Simulation summary

MoSe$_6$TaTi (space group No. 156) | BEEF-vdW | formation energy: -0.73 eV/atom
Ag$_7$Pt$_3$ (space group No. 38) | PBEsol | formation energy: 0.03 eV/atom
N$_6$Ta$_5$Zr$_3$ (space group No. 12) | PET-OMat-S (machine-learned potential) | formation energy: -1.13 eV/atom
LaO$_6$Sr$_2$W (space group No. 12) | AM05 (remark: doubtful: it includes the strain energy of another functional's geometry) | formation energy: -2.92 eV/atom
ordered CuAl$_{0.25}$Ga$_{0.75}$Te$_2$ (space group No. 1) | PBEsol | formation energy: -0.17 eV/atom
P$_4$Te$_3$ (space group No. 166) | PET-MAD-S 1.6 (machine-learned potential) (remark: doubtful: it includes the strain energy of another functional's geometry) | formation energy: 0.25 eV/atom
Cl$_5$RbZn$_2$ (space group No. 5) | SOGGA | formation energy: -1.36 eV/atom
LaSb (space group No. 194) | SCAN+rVV10 | formation energy: -1.12 eV/atom; vs measured: LaSb (NaCl type, Fm-3m): formation enthalpy -70.8 kcal/mol
RhScSi (space group No. 62) | r²SCAN+SOC | formation energy: -1.18 eV/atom
BiPS$_4$Te$_2$ (space group No. 1) | RPA@r²SCAN (remark: doubtful: it includes the strain energy of another functional's geometry) | formation energy: -0.19 eV/atom
IrRu$_7$ (space group No. 225) | MACE-MPA-0 (machine-learned potential) | formation energy: 0.07 eV/atom
Mg2HgSe2Te (space group Cm) | HSE06 (remark: doubtful: it includes the strain energy of another functional's geometry) | formation energy: -0.93 eV/atom